Compound & Symmetry & Theory & Remark & Energy of formation [eV per atom] \\
\hline
Pb$_3$HgS$_3$Se & Pm & PET-OMat-S+D3(BJ) (machine-learned potential) & - & -0.4 \\
CdPd$_6$Au & P4/mmm & GGA-PBEsol & - & -0.2 \\
Li$_5$MoNAs$_2$ & P4/mmm & MACE-MPA-0 (machine-learned potential) & - & -0.5 \\
AgMo$_3$ & R$\bar{3}$m & r²SCAN & doubtful: it includes the strain energy of another functional's geometry & 0.6 \\
InGaPAs & P3m1 & SevenNet-0 (machine-learned potential) & - & -0.3 \\
ZnCdSi & Fmmm & GGA-PBEsol & - & 0.3 \\
Sn$_2$GePb$_5$ & Pmm2 & GGA-PBEsol & - & 0.2 \\
PtAgCuAl & Pmmm & MACE-MPA-0 (machine-learned potential) & - & -0.4 \\